DFT results

r2SCAN + T-matrix and Boltzmann transport gives Al(In) in rhombohedral ZnInGaO4 [R3m, rhombohedral] (ordered model, charge q = 0, n_def = 1×10²⁰ cm⁻³) (remark: this method missed its lab check; the real, disordered material conducts heat much less well) a mean defect-induced phonon scattering rate at 0.5 THz of 0.013 ns⁻¹, a mean defect-induced phonon scattering rate at 1 THz of 0.20 ns⁻¹, a mean defect-induced phonon scattering rate at 1.5 THz of 1.0 ns⁻¹, a mean defect-induced phonon scattering rate at 2 THz of 2.2 ns⁻¹, a mean defect-induced phonon scattering rate at 3 THz of 20 ns⁻¹ and a mean defect-induced phonon scattering rate at 4 THz of 36 ns⁻¹. LDA on r2SCAN+rVV10 geometries gives the 180° domain wall on (010) in polar orthorhombic (Pca21) ZrO2 (with the tetragonal pattern kept and the polar layers in register, at -1% biaxial strain across the polar axis) (remark: not checked against measurements) an areal energy density of the domain wall of 297.8 mJ/m² and a coherent domain-wall motion barrier per step, with O kept in its cation tetrahedron of 87.0 mJ/m². HSE06 predicts that V(O) in rutile (TiO2) (charge +1, spin 1/2, about Cs symmetry, nucleus: Ti with 5 O at 1.75 to 1.98 Å, 2.84 Å from the atom with the most spin) (remark: hardly checked against measurements for such a metal; the defect's images may have set the spin's place; much of the isotropic part may be the PAW potential's error; its structure isn't quite that of the measured centre; the orbital term is left out, and may be large) has an isotropic HFCC of titanium-47 of -2.35 MHz. transition-state theory on CCSD(T)//PBE0-D3(BJ) predicts that the gas-phase reaction AlBr3 + H2O → AlBr2(OH) + HBr (remark: not checked against measurements; the saddle lies below the separated products; the reactants first form a complex; the barrier from the reactants' complex may be much higher) has a log10 k_eff (s⁻¹) per molecule at 100 Pa co-reactant pressure and 200 °C of 4.6, a log10 k_eff (s⁻¹) per molecule at 100 Pa co-reactant pressure and 300 °C of 4.5 and a log10 k_eff (s⁻¹) per molecule at 100 Pa co-reactant pressure and 400 °C of 4.4. r2SCAN-D4//ωB97X-D3(BJ) gives the dissociative (e,2e) reaction of gas-phase SiCl2(OH)2 leading to neutral SiCl(OH)2 and the Cl⁺ ion (remark: not checked against measurements) a thermochemical threshold at 0 K of 17.82 eV. HSE06 gives monoclinic P21/c HfO2 with 18.8% cation-site Lu doping and 4.69% of O sites vacant for charge compensation (fully relaxed, single Hf26Lu6O61 SQS) (remark: not checked against measurements) a theoretical band-gap energy (counting any defect levels) of 5.3 eV. ωB97M-V//PBE0-D3(BJ) predicts that the gas-phase reaction In(Me-amd) + H2O → In(OH) + HMe-amd (Me-amd: N,N'-dimethylacetamidinato) (remark: not checked against measurements) has a 298 K reaction enthalpy of 14.1 kJ/mol, a Gibbs free energy of reaction at 298 K and 1 bar of 10 kJ/mol, a Gibbs free energy of reaction at 500 K and 1 bar of 6 kJ/mol and a Gibbs free energy of reaction at 700 K and 1 bar of 2 kJ/mol. optB88-vdW//rev-vdW-DF2 predicts that hexagonal NbSi2(10-11) [P6422, hexagonal] (outer planes as cut: NbSi/Si/Si2/Si at depths of 0.0/0.5/1.2/1.8 Å) (remark: not checked against measurements) has an E_surf (at mid-range chemical potentials) of 2.2 J/m^2.